- K2CuCdF6 in P4/mmm: DFT-r2SCAN net spin moment 0.00 μB/atom